Calculated properties

L11 CuPt (R-3m) was studied in DFT-r2SCAN, where its plasma energy equals 7.2 eV, its root mean square Fermi speed equals 0.85 ×10⁶ m/s, its coupling weighted logarithmic mean phonon energy equals 15 meV, its coupling weighted root mean square phonon energy equals 17 meV, its lambda times mean square phonon energy equals 45 meV² and its phonon energy below which half of lambda lies equals 16 meV.
Within DFT-r2SCAN, chalcopyrite AgGaSe2 (I-42d) is found to have a compliances at 0 K (S11 + S12) of 19.4 1/TPa, a compliances at 0 K (S13) of -14.5 1/TPa and a compliances at 0 K (S33) of 36.8 1/TPa.
ZrTeS2 (P21/m) was studied in r2SCAN+rVV10 (remark: without LO-TO splitting), where its top optical phonon equals 334 cm⁻¹.
o-MnLuO3 was studied in r2SCAN+U, where its isochoric specific heat at 298 K equals 0.352 J/(g K).
Within DFT-r2SCAN, BeZnSe2 (Cm) is found to have an electron Frohlich coupling of 0.419, an electron polaron binding of 18 meV, an electron polaron mass of 0.21 m_e, a hole Frohlich coupling of 0.717, a hole polaron binding of 30 meV and a hole polaron mass of 0.51 m_e.
Within r2SCAN+rVV10, TeO3 (C2/m) (at 600 kelvin) is found to have a cubic forces at classical thermal displacements percent of harmonic of 16, a four phonon percent of heat carrying phonons scattering of 10 and a tunnelling percent of conductivity of 2.
Hole-type charge carriers in V2Ca3O8 (C2/m) was studied in r2SCAN + SOC, where its highest power factor over relaxation time (300 K) equals 11 ×10¹⁰ W/(m K² s), its highest power factor over relaxation time (600 K) equals 21 ×10¹⁰ W/(m K² s) and its highest power factor over relaxation time (900 K) equals 25 ×10¹⁰ W/(m K² s).
GaSeS (P1) was studied in r2SCAN+rVV10 and r2SCAN, where its strongest infrared line equals 319 cm-1, its strongest infrared line's intensity equals 244 km/mol, its total infrared intensity equals 827 km/mol and its highest polar longitudinal frequency equals 421 cm-1.